- KNH2 (P21/m): evGW0 computed band-gap energy 5.43 eV
- ClF$_{4}$HgRb$_{3}$ (P4/mmm, no. 123): HSE06 computed band-gap energy 3.91 eV
- beta-K2SO4-type Ba$_{2}$O$_{4}$Si: DD-r2SCANH with spin-orbit coupling computed band-gap energy 7.96 eV
- RbCu2Br3 (Cmcm): r2SCAN+rVV10 computed band-gap energy 2.13 eV
- Gd$_{2}$GeMgO$_{6}$ (P2$_{1}$/c, no. 14): r²SCAN computed band-gap energy 4.96 eV
- Tl2ThF6 (P-62m): an optimally tuned hybrid with spin-orbit coupling computed band-gap energy 6.29 eV
- Na2Li3B5O10 (P21/c): HSE06 computed band-gap energy 7.09 eV
- InLi$_{5}$Te$_{4}$ (I-42m, no. 121): HSEsol computed band-gap energy 2.27 eV
- Bi$_{3}$Eu$_{4}$ (I-43d, no. 220): r2SCAN+rVV10 computed band-gap energy 0.00 eV
- MnNaO$_{4}$ (I4$_{1}$/a, no. 88), no spin: r²SCAN computed band-gap energy 1.74 eV
- Al$_{2}$C$_{2}$Ca (P-3m1, no. 164): HSE06 computed band-gap energy 1.59 eV
- Mg2NiH4 (P213): r2SCAN+rVV10 computed band-gap energy 1.96 eV; vs lab value: Mg2NiH4 (low-temperature monoclinic, C2/c): band gap = 1.68 eV (powder, resistivity and reflection)